Task: estimate the SCAN+rVV10 result for Cu2CaSi [R-3m] (remark: doubtful: it includes the strain energy of another functional's geometry).
Answer: energy of formation -0.33 eV/atom

Task: estimate the r2SCAN+rVV10 result for AgRh3Ni5 [Fmm2] (remark: doubtful: it includes the strain energy of another functional's geometry).
Answer: energy of formation 0.13 eV/atom

Task: estimate the WC result for Nb6AlMg2C3 [Cm] (remark: doubtful: it includes the strain energy of another functional's geometry).
Answer: energy of formation -0.43 eV/atom

Task: estimate the HSE result for HfCu2Se2Te [C2/m].
Answer: energy of formation -0.83 eV/atom

Task: estimate the r²SCAN result for Pd4Fr8Sb3As [Imm2].
Answer: energy of formation -0.39 eV/atom

Task: estimate the r²SCAN result for AgCu3Ti4Zr4 [Cm].
Answer: energy of formation -0.09 eV/atom

Q: What does r2SCAN+SOC give for CaLa4N4 [I4/m] (remark: doubtful: it includes the strain energy of another functional's geometry)?
A: The energy of formation is -1.31 eV/atom.

Q: What does r²SCAN give for Cd4MgZnS6 [P1]?
A: The energy of formation is -0.96 eV/atom.

Task: estimate the BLYP result for Ag3Au2La4 [P-3m1] (remark: doubtful: it includes the strain energy of another functional's geometry).
Answer: energy of formation -0.48 eV/atom

Q: What does r2SCAN+rVV10 give for Ni3Ir [P4/mmm] (remark: doubtful: it includes the strain energy of another functional's geometry)?
A: The energy of formation is 0.07 eV/atom.

Q: What does r2SCAN+D3(BJ)-ATM give for ZnCdMgS3 [Cm]?
A: The energy of formation is -1.19 eV/atom.

Task: estimate the WC result for Al2BaO4 [P21/m] (remark: doubtful: it includes the strain energy of another functional's geometry).
Answer: energy of formation -2.97 eV/atom
In the lab, Al2BaO4 (P63) shows a formation enthalpy of -2327.6 kJ/mol (298 K).